Calculated properties

Calculations on a F atom occupying a S lattice site in ordered CdSe0.5S0.5 (#156) (optimal growth conditions for forming the defect) with r2SCAN+rVV10 with HSE06 band edges (remark: further charges may be stable) yield a formation energy with the Fermi level at midgap of 0.66 eV.

Calculations on a Sn atom occupying a Ga lattice site in cubic gallium monoarsenide (optimal growth conditions for forming the defect) with r2SCAN with HSE06 band edges (remark: further charges may be stable) yield a formation energy with the Fermi level at midgap of 0.29 eV.

With r2SCAN with HSE06 band edges, we obtain for N vacancy in Ga3AlN4 (Cm) (site 2a at 0.44 0 0.77, in the growth that favours it most) a formation energy with the Fermi level at midgap of 1.54 eV.

With r2SCAN with HSE06 band edges, we obtain for antisite F on the S sublattice in AuBaSF (#67) (optimal growth conditions for forming the defect) a formation energy with the Fermi level at midgap of 1.67 eV.

Calculations on W vacancy in Sn5W8O22 (P63/m) (site 12i at 0.06 0.22 0.56, in the growth that favours it most) with r2SCAN with HSE06 band edges (remark: further charges may be stable) yield a formation energy with the Fermi level at midgap of 5.14 eV.

Calculations on a S interstitial in PdGeSeS2 (#12) (optimal growth conditions for forming the defect) with r2SCAN+rVV10 with HSE06 band edges (remark: further charges may be stable) yield a formation energy with the Fermi level at midgap of 1.83 eV.

With r2SCAN with HSE06 band edges, we obtain for interstitial H in MgNb2O6 (Pbcn) (in the growth that favours it most) a formation energy with the Fermi level at midgap of -0.03 eV.

With r2SCAN+rVV10 with HSE06 band edges, we obtain for a S monovacancy in PdTa2S6 (#12) (most favourable growth environment for this defect, position 4i, (x, y, z) = (0.34, 0, 0.46)) (remark: further charges may be stable) a formation energy with the Fermi level at midgap of 1.23 eV.

Calculations on antisite In on the Sn sublattice in SnIn2O5 (#63) (optimal growth conditions for forming the defect) with r2SCAN with HSE06 band edges yield a formation energy with the Fermi level at midgap of 1.54 eV.

With r2SCAN+rVV10 with HSE06 band edges, we obtain for As on Ga's site in Ga2SbAs (I-42d) (in the growth that favours it most) a formation energy with the Fermi level at midgap of 2.05 eV.

With r2SCAN+rVV10 with HSE06 band edges, we obtain for a N atom occupying a Te lattice site in MgCa5Te6 (#12) (most favourable growth environment for this defect, position 4i, (x, y, z) = (0.26, 0, 0.74)) a formation energy with the Fermi level at midgap of 2.75 eV.

Calculations on an Al atom occupying a Mg lattice site in ordered Mg0.5Zn0.5O (#26) (optimal growth conditions for forming the defect) with r2SCAN with HSE06 band edges yield a formation energy with the Fermi level at midgap of -1.08 eV.

Calculations on a Cl atom occupying an O lattice site in CuLiO (#139) (optimal growth conditions for forming the defect) with r2SCAN with HSE06 band edges yield a formation energy with the Fermi level at midgap of 3.03 eV.

With r2SCAN with HSE06 band edges, we obtain for a Li atom occupying a Ca lattice site in calcium magnesium silicide (CaMgSi) (#62) (optimal growth conditions for forming the defect) a formation energy with the Fermi level at midgap of 0.26 eV.

Calculations on a Cr atom occupying an As lattice site in As2SO6 (#18) (optimal growth conditions for forming the defect) with r2SCAN+rVV10 with HSE06 band edges yield a formation energy with the Fermi level at midgap of 2.24 eV.

With r2SCAN+rVV10 with HSE06 band edges, we obtain for a Te interstitial in Ta6O19Te2 (#176) (optimal growth conditions for forming the defect) (remark: further charges may be stable) a formation energy with the Fermi level at midgap of 1.71 eV.